First-principles data

formula & case & theory & remark & thermochemical threshold at 0 K [eV] \\
\hline
electron-attachment-induced cleavage of vapor-phase WFCl$_{2}$ into neutral WCl$_{2}$ and the atomic fluorine anion & - & PBE0-D3(BJ)//ωB97X-D3(BJ) & not checked against measurements; a ground state's spin is unsure & 2.40 \\
gas-phase dissociative ionization e⁻ + MoCl3(OEt) → MoCl2(OEt) + Cl⁺ + 2 e⁻ & - & B2GP-PLYP-D3(BJ)//ωB97X-D3(BJ) & not checked against measurements & 16.35 \\
gas-phase ion-pair formation e⁻ + InH3(NCMe) → InH3⁻ + MeCN⁺ + e⁻ & NCMe: acetonitrile & B2GP-PLYP-D3(BJ)//ωB97X-D3(BJ) & not checked against measurements & 12.15 \\
loss of neutral AsH$_{3}$ on electron ionization of gas-phase In(AsH$_{3}$) to leave In⁺ and 2 free electrons & - & PBE0-D3(BJ)//ωB97X-D3(BJ) & not checked against measurements & 5.93 \\
the gas-phase dissociative electron attachment e⁻ + RuS → Ru + S⁻ & - & r2SCAN-D4//ωB97X-D3(BJ) & not checked against measurements; an atom's spin-orbit lowering may be too small & 2.24 \\
the gas-phase dissociative electron attachment e⁻ + AlMe(iPr) → Al(iPr) + CH3⁻ & - & ωB97M-V//ωB97X-D3(BJ) & not checked against measurements & 1.75 \\
F⁻ + IF$_{5}$⁺ ion-pair channel of gas-phase IF$_{6}$ under electron impact & - & r2SCAN-D4//ωB97X-D3(BJ) & not checked against measurements & 10.49 \\
gas-phase dissociative ionization e⁻ + Me-amd → CH3NC(CH3)N⁺ (rearranged) + CH3 + 2 e⁻ & parent molecule: the neutral radical of the N,N'-dimethylacetamidinato ligand & PBE0-D3(BJ)//ωB97X-D3(BJ) & not checked against measurements & 9.74 \\
the gas-phase dissociative electron attachment e⁻ + Al(allyl)3 → Al(allyl)2⁻ + allyl & - & ωB97M-V//ωB97X-D3(BJ) & not checked against measurements & 1.51 \\
electron-attachment-induced cleavage of vapor-phase AsO$_{2}$Cl into neutral AsO$_{2}$ and the atomic chlorine anion & - & PBE0-D3(BJ)//ωB97X-D3(BJ) & not checked against measurements & -0.91 \\
gas-phase electron-impact dissociative ionization HfCl(NH$_{2}$)$_{3}$ + e⁻ → NH$_{2}$⁺ + HfCl(NH$_{2}$)$_{2}$ + 2e⁻ & - & ωB97M-V//ωB97X-D3(BJ) & not checked against measurements & 15.76 \\
the gas-phase dissociative ionization e⁻ + ZnH(SMe) → Zn(SMe)⁺ + H + 2 e⁻ & - & CCSD(T)//ωB97X-D3(BJ) & not checked against measurements & 11.10 \\